Relaxed structures from a DFT study of the etch step (*N)2(*NH)SiH + HCl(g) → (*N)(*NH)SiHCl + *NH (HCl breaking the Si-N back bond (to *N)) on β-Si3N4(0001) with 6.0 Si-H and 6.0 NH per nm²

They can include metastable forms, forms that only their symmetry keeps from distorting, and reference structures, such as a clean host or a free molecule. Many lattices were held, and may come from another functional. Learned potentials proposed many of the starting structures, and made any amorphous part.

A slab (1 Cl, 37 H, 60 N and 45 Si atoms), relaxed in r2SCAN+rVV10 with the first 60 atoms held:
143
Lattice="13.1581 0 0 -6.5791 11.3953 0 0 0 25" pbc="T T F"
H 10.907 0.976 6
H 6.859 1.361 6
H 1.971 1.461 6
H 4.328 4.775 6
H 0.28 5.159 6
H 8.55 5.26 6
H -2.251 8.573 6
H 6.859 8.958 6
H 1.971 9.058 6
H 4.546 1.866 6.36
H -0.657 2.727 6.36
H 9.269 3.005 6.359
H -2.033 5.664 6.36
H 5.922 6.525 6.36
H 2.689 6.803 6.359
H 4.546 9.463 6.36
H -0.657 10.323 6.36
H -3.89 10.602 6.359
N 8.772 0 7.197
Si 10.487 0.212 7.197
Si 7.731 1.379 7.197
Si 1.52 2.207 7.197
N -0.203 2.392 7.197
N 4.609 2.426 7.197
N 8.752 2.779 7.197
N 2.193 3.798 7.197
Si 3.908 4.011 7.197
Si 1.152 5.177 7.197
Si 8.099 6.006 7.197
N -1.97 6.225 7.197
N 6.376 6.191 7.197
N 2.173 6.577 7.197
N -4.386 7.597 7.197
Si -2.672 7.809 7.197
Si 7.731 8.975 7.197
Si 1.52 9.804 7.197
N -0.203 9.989 7.197
N 4.609 10.023 7.197
N -4.406 10.375 7.197
N 4.386 0 8.649
N 10.985 1.02 8.649
N 1.97 1.372 8.649
N 6.783 1.406 8.649
Si 5.059 1.591 8.649
Si -1.152 2.42 8.649
Si 9.251 3.586 8.649
N -2.193 3.799 8.649
N 4.406 4.818 8.649
N 0.203 5.205 8.649
N 8.549 5.171 8.649
Si -1.52 5.389 8.649
Si 5.427 6.218 8.649
Si 2.672 7.384 8.649
N 4.386 7.597 8.649
N -2.173 8.617 8.649
N 1.97 8.969 8.649
N 6.782 9.003 8.649
Si 5.059 9.188 8.649
Si -1.152 10.017 8.649
Si -3.908 11.183 8.649
N 8.763 0.017 10.093
Si 10.476 0.212 10.085
Si 7.737 1.403 10.096
Si 1.49 2.182 10.145
N -0.227 2.408 10.102
N 4.603 2.407 10.102
N 8.758 2.81 10.113
Si 3.906 4.001 10.11
Si 1.162 5.17 10.112
Si 8.093 6 10.093
N -1.949 6.215 10.113
N 6.369 6.202 10.097
N 2.181 6.585 10.102
N 8.774 7.582 10.114
Si -2.669 7.798 10.091
Si 7.74 8.956 10.078
Si 1.516 9.825 10.081
N -0.212 9.989 10.095
N 4.606 10.022 10.092
N -4.337 10.306 10.061
N 2.194 3.773 10.165
N 10.931 1.044 11.511
N 1.833 1.201 11.523
N 6.784 1.406 11.531
N 4.412 4.834 11.541
N 8.585 5.209 11.54
N -2.209 8.647 11.527
N 1.998 9.019 11.513
N 6.786 9.028 11.512
Si -3.858 11.149 11.473
Si 5.072 1.605 11.571
Si -1.154 2.398 11.567
Si 9.255 3.612 11.584
N 0.23 5.188 11.564
Si -1.484 5.392 11.582
Si 5.427 6.231 11.558
Si 2.659 7.428 11.552
Si 5.058 9.211 11.559
Si -1.133 10.001 11.561
N -2.172 3.801 11.715
N 4.386 7.615 11.664
N -2.174 11.388 11.678
N -0.127 2.211 12.943
N 4.57 2.487 12.942
N 6.468 6.251 12.923
N -0.137 9.943 12.948
N 4.602 10.128 12.934
Si 10.446 0.284 12.991
Si 7.687 1.369 13.009
N 8.685 2.765 12.962
Si 8.168 6.058 12.993
N -1.98 6.308 12.954
N 2.082 6.651 12.953
Si -2.655 7.873 13.004
Si 7.654 8.969 12.996
Si 1.574 9.802 12.999
N -4.579 10.507 12.972
N 8.75 0.017 13.13
Si 3.988 4.096 13.05
Si 1.129 5.232 13.06
N -4.366 7.684 13.134
Si 1.172 1.083 13.182
N 2.312 4.06 13.4
H 4.35 1.893 13.732
H -0.654 2.359 13.799
H 9.194 2.985 13.81
H 2.006 3.193 13.818
H -1.942 5.786 13.821
H 5.997 6.483 13.788
H 2.669 6.813 13.764
H 4.705 9.645 13.819
H -0.587 10.279 13.791
H -3.918 10.522 13.751
H 2.309 1.535 14.006
H 10.872 1.091 14.145
H 4.664 4.831 14.143
H 6.745 8.953 14.145
H 6.768 1.375 14.166
H 0.151 5.215 14.168
H 8.6 5.285 14.175
H -2.194 8.675 14.159
H 2.031 9.025 14.165
Cl 0.262 0.258 15.052

A slab (1 Cl, 37 H, 60 N and 45 Si atoms), relaxed in r2SCAN+rVV10 with the first 60 atoms held:
143
Lattice="13.1581 0 0 -6.5791 11.3953 0 0 0 25" pbc="T T F"
H 10.907 0.976 6
H 6.859 1.361 6
H 1.971 1.461 6
H 4.328 4.775 6
H 0.28 5.159 6
H 8.55 5.26 6
H -2.251 8.573 6
H 6.859 8.958 6
H 1.971 9.058 6
H 4.546 1.866 6.36
H -0.657 2.727 6.36
H 9.269 3.005 6.359
H -2.033 5.664 6.36
H 5.922 6.525 6.36
H 2.689 6.803 6.359
H 4.546 9.463 6.36
H -0.657 10.323 6.36
H -3.89 10.602 6.359
N 8.772 0 7.197
Si 10.487 0.212 7.197
Si 7.731 1.379 7.197
Si 1.52 2.207 7.197
N -0.203 2.392 7.197
N 4.609 2.426 7.197
N 8.752 2.779 7.197
N 2.193 3.798 7.197
Si 3.908 4.011 7.197
Si 1.152 5.177 7.197
Si 8.099 6.006 7.197
N -1.97 6.225 7.197
N 6.376 6.191 7.197
N 2.173 6.577 7.197
N -4.386 7.597 7.197
Si -2.672 7.809 7.197
Si 7.731 8.975 7.197
Si 1.52 9.804 7.197
N -0.203 9.989 7.197
N 4.609 10.023 7.197
N -4.406 10.375 7.197
N 4.386 0 8.649
N 10.985 1.02 8.649
N 1.97 1.372 8.649
N 6.783 1.406 8.649
Si 5.059 1.591 8.649
Si -1.152 2.42 8.649
Si 9.251 3.586 8.649
N -2.193 3.799 8.649
N 4.406 4.818 8.649
N 0.203 5.205 8.649
N 8.549 5.171 8.649
Si -1.52 5.389 8.649
Si 5.427 6.218 8.649
Si 2.672 7.384 8.649
N 4.386 7.597 8.649
N -2.173 8.617 8.649
N 1.97 8.969 8.649
N 6.782 9.003 8.649
Si 5.059 9.188 8.649
Si -1.152 10.017 8.649
Si -3.908 11.183 8.649
N 8.771 0 10.109
Si 10.487 0.201 10.091
Si 7.738 1.385 10.094
Si 1.51 2.213 10.091
N -0.217 2.391 10.104
N 4.615 2.413 10.103
N 8.761 2.79 10.103
N 2.194 3.799 10.108
Si 3.91 4.001 10.094
Si 1.162 5.184 10.093
Si 8.089 6.009 10.093
N -1.963 6.21 10.104
N 6.361 6.192 10.103
N 2.182 6.59 10.104
N -4.386 7.596 10.109
Si -2.67 7.797 10.093
Si 7.74 8.981 10.091
Si 1.509 9.809 10.094
N -0.219 9.99 10.104
N 4.617 10.011 10.104
N -4.399 10.388 10.104
N 10.96 1.023 11.527
N 1.987 1.392 11.526
N 6.788 1.384 11.531
N 4.385 4.824 11.53
N 0.214 5.183 11.532
N 8.565 5.186 11.53
N -2.198 8.619 11.533
N 1.984 8.989 11.532
N 6.792 8.98 11.527
Si 5.073 1.59 11.568
Si -1.157 2.4 11.57
Si 9.245 3.598 11.568
Si -1.501 5.386 11.568
Si 5.419 6.207 11.568
Si 2.665 7.402 11.568
Si 5.079 9.193 11.57
Si -1.164 10.002 11.568
Si -3.922 11.197 11.571
N -2.189 3.795 11.687
N 4.387 7.603 11.688
N -2.199 11.393 11.688
N 4.603 2.495 12.949
N 8.696 2.738 12.949
N 6.439 6.162 12.949
Si 10.463 0.264 13
Si 7.696 1.347 13.005
Si 1.575 2.202 13
N -0.138 2.335 12.957
Si 3.898 4.057 13.004
Si 1.122 5.153 13.006
Si 8.144 5.99 13.005
N -1.967 6.288 12.952
N 2.117 6.547 12.952
Si -2.677 7.846 13.006
Si 7.699 8.929 12.999
Si 1.555 9.79 13.006
N -0.15 9.954 12.953
N 4.629 10.11 12.96
N -4.491 10.349 12.96
N 2.194 3.806 13.147
N -4.38 7.592 13.149
N 2.186 11.392 13.149
H 4.553 1.942 13.797
H -0.589 2.662 13.805
H 9.201 2.971 13.796
H -2.008 5.735 13.8
H 5.984 6.478 13.797
H 2.617 6.786 13.799
H 4.544 9.546 13.799
H -0.606 10.269 13.8
H -3.96 10.558 13.799
H 10.916 1.071 14.15
H 2.044 1.407 14.152
H 6.781 1.36 14.167
H 4.366 4.843 14.167
H 0.207 5.16 14.167
H 8.589 5.191 14.166
H -2.213 8.637 14.167
H 6.773 8.921 14.15
H 2.008 8.994 14.167
H 6.592 11.338 14.661
Cl 13.139 0.011 15.947

A slab (1 Cl, 37 H, 60 N and 45 Si atoms), relaxed in r2SCAN+rVV10 with the first 60 atoms held:
143
Lattice="13.1581 0 0 -6.5791 11.3953 0 0 0 25" pbc="T T F"
H 10.907 0.976 6
H 6.859 1.361 6
H 1.971 1.461 6
H 4.328 4.775 6
H 0.28 5.159 6
H 8.55 5.26 6
H -2.251 8.573 6
H 6.859 8.958 6
H 1.971 9.058 6
H 4.546 1.866 6.36
H -0.657 2.727 6.36
H 9.269 3.005 6.359
H -2.033 5.664 6.36
H 5.922 6.525 6.36
H 2.689 6.803 6.359
H 4.546 9.463 6.36
H -0.657 10.323 6.36
H -3.89 10.602 6.359
N 8.772 0 7.197
Si 10.487 0.212 7.197
Si 7.731 1.379 7.197
Si 1.52 2.207 7.197
N -0.203 2.392 7.197
N 4.609 2.426 7.197
N 8.752 2.779 7.197
N 2.193 3.798 7.197
Si 3.908 4.011 7.197
Si 1.152 5.177 7.197
Si 8.099 6.006 7.197
N -1.97 6.225 7.197
N 6.376 6.191 7.197
N 2.173 6.577 7.197
N -4.386 7.597 7.197
Si -2.672 7.809 7.197
Si 7.731 8.975 7.197
Si 1.52 9.804 7.197
N -0.203 9.989 7.197
N 4.609 10.023 7.197
N -4.406 10.375 7.197
N 4.386 0 8.649
N 10.985 1.02 8.649
N 1.97 1.372 8.649
N 6.783 1.406 8.649
Si 5.059 1.591 8.649
Si -1.152 2.42 8.649
Si 9.251 3.586 8.649
N -2.193 3.799 8.649
N 4.406 4.818 8.649
N 0.203 5.205 8.649
N 8.549 5.171 8.649
Si -1.52 5.389 8.649
Si 5.427 6.218 8.649
Si 2.672 7.384 8.649
N 4.386 7.597 8.649
N -2.173 8.617 8.649
N 1.97 8.969 8.649
N 6.782 9.003 8.649
Si 5.059 9.188 8.649
Si -1.152 10.017 8.649
Si -3.908 11.183 8.649
N 8.772 0 10.11
Si 10.488 0.201 10.094
Si 7.74 1.385 10.094
Si 1.508 2.211 10.092
N -0.218 2.392 10.103
N 4.616 2.413 10.103
N 8.76 2.791 10.103
N 2.193 3.798 10.121
Si 3.91 3.999 10.092
Si 1.161 5.185 10.092
Si 8.089 6.01 10.094
N -1.962 6.212 10.103
N 6.361 6.189 10.103
N 2.182 6.589 10.103
N -4.386 7.597 10.11
Si -2.67 7.799 10.094
Si 7.739 8.982 10.094
Si 1.509 9.808 10.094
N -0.218 9.989 10.103
N 4.617 10.01 10.103
N -4.399 10.389 10.103
N 10.963 1.021 11.532
N 1.988 1.393 11.529
N 6.792 1.387 11.532
N 4.38 4.822 11.53
N 0.212 5.18 11.53
N 8.562 5.189 11.531
N -2.195 8.619 11.532
N 1.982 8.987 11.532
N 6.792 8.982 11.531
Si 5.078 1.588 11.567
Si -1.163 2.405 11.567
Si 9.241 3.601 11.568
Si -1.506 5.388 11.567
Si 5.419 6.206 11.567
Si 2.665 7.401 11.567
Si 5.077 9.188 11.568
Si -1.16 10.001 11.568
Si -3.913 11.196 11.567
N 4.387 -0.001 11.68
N 10.964 3.798 11.68
N 4.386 7.598 11.68
N -0.143 2.366 12.948
N 4.602 2.491 12.949
N 6.434 6.159 12.95
N -1.972 6.291 12.95
N 2.122 6.537 12.948
Si 10.475 0.254 13.007
Si 7.701 1.348 13.007
Si 1.557 2.18 13.004
N 8.697 2.742 12.951
Si 3.912 4.056 13.004
Si 1.11 5.158 13.004
Si 8.14 5.995 13.006
Si -2.683 7.85 13.006
Si 7.701 8.945 13.006
Si 1.561 9.794 13.007
N -0.144 9.959 12.951
N 4.606 10.089 12.95
N -4.462 10.34 12.95
N 8.772 0 13.153
N 2.193 3.798 13.207
N -4.386 7.597 13.152
H 4.574 1.949 13.804
H -0.599 2.66 13.805
H 9.195 2.984 13.799
H -2.012 5.74 13.799
H 5.977 6.469 13.799
H 2.604 6.785 13.804
H 4.567 9.537 13.799
H -0.602 10.268 13.8
H -3.965 10.581 13.799
H 10.946 1.041 14.166
H 2.008 1.387 14.163
H 6.784 1.362 14.166
H 4.372 4.842 14.164
H 0.199 5.165 14.164
H 8.586 5.195 14.166
H -2.213 8.636 14.167
H 2.007 8.992 14.167
H 6.785 8.96 14.166
H 2.189 3.789 15.054
Cl 2.184 3.775 16.38

A slab (1 Cl, 37 H, 60 N and 45 Si atoms), relaxed in r2SCAN+rVV10 with the first 60 atoms held:
143
Lattice="13.1581 0 0 -6.5791 11.3953 0 0 0 25" pbc="T T F"
H 10.907 0.976 6
H 6.859 1.361 6
H 1.971 1.461 6
H 4.328 4.775 6
H 0.28 5.159 6
H 8.55 5.26 6
H -2.251 8.573 6
H 6.859 8.958 6
H 1.971 9.058 6
H 4.546 1.866 6.36
H -0.657 2.727 6.36
H 9.269 3.005 6.359
H -2.033 5.664 6.36
H 5.922 6.525 6.36
H 2.689 6.803 6.359
H 4.546 9.463 6.36
H -0.657 10.323 6.36
H -3.89 10.602 6.359
N 8.772 0 7.197
Si 10.487 0.212 7.197
Si 7.731 1.379 7.197
Si 1.52 2.207 7.197
N -0.203 2.392 7.197
N 4.609 2.426 7.197
N 8.752 2.779 7.197
N 2.193 3.798 7.197
Si 3.908 4.011 7.197
Si 1.152 5.177 7.197
Si 8.099 6.006 7.197
N -1.97 6.225 7.197
N 6.376 6.191 7.197
N 2.173 6.577 7.197
N -4.386 7.597 7.197
Si -2.672 7.809 7.197
Si 7.731 8.975 7.197
Si 1.52 9.804 7.197
N -0.203 9.989 7.197
N 4.609 10.023 7.197
N -4.406 10.375 7.197
N 4.386 0 8.649
N 10.985 1.02 8.649
N 1.97 1.372 8.649
N 6.783 1.406 8.649
Si 5.059 1.591 8.649
Si -1.152 2.42 8.649
Si 9.251 3.586 8.649
N -2.193 3.799 8.649
N 4.406 4.818 8.649
N 0.203 5.205 8.649
N 8.549 5.171 8.649
Si -1.52 5.389 8.649
Si 5.427 6.218 8.649
Si 2.672 7.384 8.649
N 4.386 7.597 8.649
N -2.173 8.617 8.649
N 1.97 8.969 8.649
N 6.782 9.003 8.649
Si 5.059 9.188 8.649
Si -1.152 10.017 8.649
Si -3.908 11.183 8.649
N 8.771 0.019 10.111
Si 10.491 0.211 10.099
Si 7.735 1.403 10.1
Si 1.503 2.206 10.088
N -0.221 2.396 10.108
N 4.631 2.424 10.099
N 8.776 2.795 10.11
N 2.186 3.795 10.147
Si 3.904 3.999 10.103
Si 1.162 5.188 10.1
Si 8.085 5.991 10.101
N -1.966 6.208 10.102
N 6.351 6.157 10.115
N 2.185 6.594 10.102
N 8.768 7.578 10.111
Si -2.675 7.794 10.091
Si 7.742 8.965 10.088
Si 1.515 9.827 10.084
N -0.212 9.985 10.1
N 4.619 10.018 10.101
N -4.379 10.351 10.085
N 2.074 1.317 11.413
N 10.974 1.021 11.543
N 6.783 1.426 11.545
N 0.219 5.236 11.549
N 8.579 5.175 11.536
Si 2.694 7.443 11.533
N -2.196 8.613 11.529
N 2.007 9.017 11.514
N 6.798 8.978 11.526
Si -3.87 11.142 11.54
Si 5.061 1.591 11.567
Si -1.132 2.391 11.602
Si 9.273 3.593 11.58
N 4.317 4.822 11.57
Si -1.506 5.401 11.572
Si 5.403 6.183 11.58
Si 5.089 9.197 11.561
Si -1.139 9.982 11.571
N -2.15 3.794 11.716
N 4.408 7.605 11.659
N -2.158 11.374 11.692
H 2.397 1.936 12.147
H 0.191 1.133 12.858
N 4.45 2.468 12.925
N -1.999 6.291 12.949
N 2.167 6.646 12.943
N 4.615 10.097 12.947
N -4.452 10.321 12.931
Si 10.465 0.258 13.019
Si 7.7 1.363 13.014
N -0.125 2.099 12.983
N 8.726 2.737 12.962
Si 3.794 4.05 13.047
Si 1.093 5.351 13.03
Si 8.14 5.98 13.008
N 6.431 6.132 12.952
Si -2.698 7.855 13.006
Si 7.701 8.939 13.002
Si 1.577 9.795 13.002
N -0.129 9.917 12.955
N 8.76 0.007 13.147
N 8.761 7.587 13.153
N 2.058 3.939 13.379
H 4.293 1.87 13.73
H 9.276 2.927 13.792
H -2.075 5.724 13.785
H 5.971 6.385 13.818
H 2.69 6.871 13.779
H 4.62 9.555 13.802
H -0.589 10.238 13.799
H -4.018 10.63 13.792
Si 0.957 2.824 14.096
H 0.133 5.465 14.139
H 10.919 1.015 14.199
H 6.771 1.388 14.165
H 4.358 4.804 14.187
H 8.582 5.187 14.174
H -2.225 8.64 14.165
H 2.046 9.011 14.162
H 6.786 8.974 14.164
Cl 2.025 1.351 15.099
H 0.209 3.473 15.183

A slab (1 Cl, 37 H, 60 N and 45 Si atoms), relaxed in r2SCAN+rVV10 with the first 60 atoms held:
143
Lattice="13.1581 0 0 -6.5791 11.3953 0 0 0 25" pbc="T T F"
H 10.907 0.976 6
H 6.859 1.361 6
H 1.971 1.461 6
H 4.328 4.775 6
H 0.28 5.159 6
H 8.55 5.26 6
H -2.251 8.573 6
H 6.859 8.958 6
H 1.971 9.058 6
H 4.546 1.866 6.36
H -0.657 2.727 6.36
H 9.269 3.005 6.359
H -2.033 5.664 6.36
H 5.922 6.525 6.36
H 2.689 6.803 6.359
H 4.546 9.463 6.36
H -0.657 10.323 6.36
H -3.89 10.602 6.359
N 8.772 0 7.197
Si 10.487 0.212 7.197
Si 7.731 1.379 7.197
Si 1.52 2.207 7.197
N -0.203 2.392 7.197
N 4.609 2.426 7.197
N 8.752 2.779 7.197
N 2.193 3.798 7.197
Si 3.908 4.011 7.197
Si 1.152 5.177 7.197
Si 8.099 6.006 7.197
N -1.97 6.225 7.197
N 6.376 6.191 7.197
N 2.173 6.577 7.197
N -4.386 7.597 7.197
Si -2.672 7.809 7.197
Si 7.731 8.975 7.197
Si 1.52 9.804 7.197
N -0.203 9.989 7.197
N 4.609 10.023 7.197
N -4.406 10.375 7.197
N 4.386 0 8.649
N 10.985 1.02 8.649
N 1.97 1.372 8.649
N 6.783 1.406 8.649
Si 5.059 1.591 8.649
Si -1.152 2.42 8.649
Si 9.251 3.586 8.649
N -2.193 3.799 8.649
N 4.406 4.818 8.649
N 0.203 5.205 8.649
N 8.549 5.171 8.649
Si -1.52 5.389 8.649
Si 5.427 6.218 8.649
Si 2.672 7.384 8.649
N 4.386 7.597 8.649
N -2.173 8.617 8.649
N 1.97 8.969 8.649
N 6.782 9.003 8.649
Si 5.059 9.188 8.649
Si -1.152 10.017 8.649
Si -3.908 11.183 8.649
N 8.775 0.019 10.119
Si 10.495 0.214 10.101
Si 7.73 1.399 10.101
Si 1.51 2.203 10.1
N -0.219 2.414 10.122
N 4.605 2.414 10.097
N 8.767 2.792 10.106
N 2.183 3.797 10.131
Si 3.897 3.999 10.099
Si 1.16 5.186 10.096
Si 8.08 5.992 10.099
N -1.969 6.212 10.097
N 6.348 6.162 10.114
N 2.179 6.595 10.102
N 8.765 7.574 10.11
Si -2.68 7.797 10.088
Si 7.745 8.963 10.084
Si 1.513 9.826 10.085
N -0.213 9.99 10.099
N 4.617 10.019 10.101
N -4.352 10.322 10.072
N 1.965 1.283 11.451
N 6.773 1.419 11.539
N 0.208 5.225 11.539
N 8.562 5.177 11.537
Si 2.68 7.44 11.538
N -2.199 8.612 11.527
N 1.992 9.015 11.519
N 6.794 8.977 11.521
Si -3.889 11.142 11.535
N 10.983 1.027 11.557
Si 5.045 1.596 11.571
Si -1.139 2.419 11.598
Si 9.254 3.597 11.571
N 4.322 4.818 11.561
Si -1.517 5.403 11.564
Si 5.397 6.183 11.578
Si 5.087 9.188 11.557
Si -1.157 9.991 11.56
N -2.178 3.804 11.682
N 4.396 7.6 11.661
N -2.18 11.383 11.664
H 1.25 1.348 12.174
N 4.496 2.472 12.941
N -2 6.292 12.946
N 2.137 6.647 12.946
N -0.153 9.937 12.95
N 4.596 10.081 12.944
N -4.452 10.312 12.923
Si 10.438 0.23 12.996
Si 7.683 1.366 13.011
N 8.717 2.734 12.954
Si 3.809 4.033 13.031
Si 1.083 5.331 13.017
Si 8.129 5.983 13.008
N 6.422 6.138 12.952
Si -2.702 7.855 13.003
Si 7.696 8.937 12.999
Si 1.549 9.791 13.002
N 8.745 0.003 13.148
N -0.189 2.25 13.076
N 8.756 7.585 13.152
N 2.076 3.939 13.344
H -0.798 1.69 13.682
H 4.218 1.849 13.692
H 9.209 2.98 13.804
H -2.071 5.726 13.783
H 5.956 6.373 13.82
H 2.699 6.822 13.769
H 4.555 9.523 13.788
H -0.616 10.247 13.796
H -4.025 10.632 13.783
Si 1.048 2.837 14.125
H 0.126 5.394 14.138
H 10.905 0.984 14.191
H 6.77 1.39 14.172
H 4.347 4.814 14.169
H 8.571 5.185 14.173
H -2.232 8.638 14.165
H 2.01 9.01 14.169
H 6.778 8.974 14.159
Cl 2.143 1.318 15.048
H 0.389 3.391 15.322

A slab (1 Cl, 37 H, 60 N and 45 Si atoms), relaxed in r2SCAN+rVV10 with the first 60 atoms held:
143
Lattice="13.1581 0 0 -6.5791 11.3953 0 0 0 25" pbc="T T F"
H 10.907 0.976 6
H 6.859 1.361 6
H 1.971 1.461 6
H 4.328 4.775 6
H 0.28 5.159 6
H 8.55 5.26 6
H -2.251 8.573 6
H 6.859 8.958 6
H 1.971 9.058 6
H 4.546 1.866 6.36
H -0.657 2.727 6.36
H 9.268 3.005 6.359
H -2.033 5.664 6.36
H 5.922 6.525 6.36
H 2.69 6.803 6.359
H 4.546 9.463 6.36
H -0.657 10.323 6.36
H -3.89 10.602 6.359
N 8.772 0 7.197
Si 10.487 0.212 7.197
Si 7.731 1.378 7.197
Si 1.52 2.207 7.197
N -0.203 2.392 7.197
N 4.609 2.426 7.197
N 8.752 2.779 7.197
N 2.193 3.798 7.197
Si 3.908 4.011 7.197
Si 1.152 5.177 7.197
Si 8.099 6.006 7.197
N -1.97 6.225 7.197
N 6.376 6.19 7.197
N 2.173 6.577 7.197
N -4.386 7.597 7.197
Si -2.672 7.809 7.197
Si 7.731 8.975 7.197
Si 1.52 9.804 7.197
N -0.203 9.989 7.197
N 4.609 10.023 7.197
N -4.406 10.375 7.197
N 4.386 0 8.649
N 10.985 1.02 8.649
N 1.97 1.372 8.649
N 6.782 1.406 8.649
Si 5.059 1.591 8.649
Si -1.152 2.42 8.649
Si 9.251 3.586 8.649
N -2.193 3.798 8.649
N 4.406 4.818 8.649
N 0.203 5.205 8.649
N 8.549 5.171 8.649
Si -1.52 5.39 8.649
Si 5.427 6.218 8.649
Si 2.672 7.384 8.649
N 4.386 7.597 8.649
N -2.173 8.617 8.649
N 1.97 8.969 8.649
N 6.782 9.003 8.649
Si 5.059 9.188 8.649
Si -1.152 10.017 8.649
Si -3.908 11.183 8.649
N 8.775 0.013 10.114
Si 10.493 0.212 10.1
Si 7.735 1.394 10.097
Si 1.505 2.21 10.095
N -0.22 2.412 10.116
N 4.597 2.408 10.102
N 8.762 2.793 10.105
N 2.19 3.793 10.131
Si 3.902 4.001 10.099
Si 1.158 5.184 10.101
Si 8.082 5.997 10.097
N -1.963 6.216 10.1
N 6.353 6.175 10.11
N 2.181 6.59 10.102
N 8.768 7.578 10.111
Si -2.676 7.799 10.091
Si 7.745 8.964 10.086
Si 1.513 9.82 10.088
N -0.214 9.993 10.1
N 4.619 10.018 10.102
N -4.354 10.328 10.079
N 10.979 1.032 11.547
N 1.893 1.271 11.475
N 6.783 1.41 11.536
N 0.211 5.205 11.543
N 8.557 5.184 11.537
N -2.201 8.622 11.53
N 1.99 9.005 11.522
N 6.796 8.986 11.525
Si -3.883 11.146 11.543
Si 5.066 1.601 11.573
Si -1.152 2.431 11.582
Si 9.245 3.603 11.569
N 4.35 4.819 11.55
Si -1.509 5.401 11.567
Si 5.406 6.194 11.574
Si 2.673 7.424 11.55
Si 5.083 9.19 11.562
Si -1.155 9.998 11.563
N 4.397 0.001 11.671
N -2.192 3.811 11.67
N 4.392 7.602 11.667
H 1.015 1.057 11.95
N 4.538 2.483 12.945
N -1.987 6.295 12.948
N 2.129 6.606 12.946
N -0.148 9.951 12.949
N 4.604 10.089 12.946
N -4.461 10.333 12.941
Si 10.457 0.245 13.002
Si 7.694 1.36 13.011
N 8.711 2.74 12.953
Si 3.847 4.047 13.025
Si 1.091 5.261 13.032
Si 8.134 5.992 13.009
N 6.429 6.158 12.951
Si -2.692 7.855 13.005
Si 7.697 8.941 13.004
Si 1.557 9.794 13.002
N 8.758 0.004 13.144
N -0.221 2.338 13.053
N 8.765 7.594 13.153
N 2.131 3.897 13.292
H 4.342 1.876 13.733
H -0.913 2.166 13.783
H 9.191 2.998 13.807
H -2.006 5.745 13.799
H 5.961 6.41 13.813
H 2.664 6.812 13.78
H 4.568 9.536 13.794
H -0.609 10.245 13.801
H -3.982 10.599 13.793
Si 1.281 2.543 13.874
H 2.135 1.372 14.094
H 10.908 1.006 14.192
H 6.778 1.38 14.17
H 4.38 4.83 14.163
H 8.574 5.193 14.173
H 0.153 5.321 14.164
H -2.222 8.642 14.165
H 2.008 9.006 14.168
H 6.78 8.968 14.163
Cl 0.631 2.875 15.844
